DFT results

Task: estimate the DD-PBE0 result for spinel zinc gallium oxide.
Answer: theoretical largest Eg near the Fermi energy 5.227 eV and theoretical energy gap between occupied and unoccupied states 5.227 eV

Task: estimate the HSE06 hybrid DFT result for Rb5H3Cl2 (010) (C2/m) (4.3 Å thin film) (remark: doubtful: the cells may differ in a second way, such as a distortion that only some of them made, so their differences needn't come from the stated change).
Answer: E_surf 0.15 J/m2

Task: estimate the r2SCAN meta-GGA result for AuAlS2 (110) (P2/c) (12.6 Å thin film).
Answer: ionisation energy 6.18 eV

Task: estimate the DFT (PBEsol) result for a S atom occupying a Cl lattice site (S_Cl) in YbH2O2Cl (P2_1/m) (1 of 4 replaced) (remark: doubtful: the cell may not be fully relaxed).
Answer: near-Fermi-level density of states (DOS, window half-width ≈ 0.4 eV) 2.615 states/eV per atom

Q: What does DFT (PBEsol) give for Mg14InGa (P4/mmm) (remark: doubtful)?
A: The near-Fermi-level density of states (DOS, window half-width ≈ 0.4 eV) is 0.386 states/eV per atom.

Q: What does HSE06 hybrid DFT give for a neutral Hg-on-Zn antisite defect (Hg_Zn) (site 2 of 6) in ordered Hg0.25Zn0.75S (R3m) (48-atom simulation cell, with respect to the elemental phases)?
A: The defect formation enthalpy ΔHf is 1.49 eV.

Task: estimate the DFT-LDA result for Ru3RhPt2 (11-20) (P3m1) (8.1 Å thin film) (remark: doubtful: it includes the strain energy of another functional's geometry).
Answer: E_surf 3.29 J/m2

Q: What does HSE06 hybrid DFT give for PtPd4Bi (100) (C2/m) (9.3 Å thin film)?
A: The theoretical band-gap energy is 0.00 eV.